With r2SCAN, we obtain for triclinic Ga4Al2PSb4As (space group P1, No. 1) an electron band mass of 0.08 m₀. Calculations on triclinic LiInF3 (space group P-1, No. 2) with EV93 yield an electron band mass of 0.90 m₀.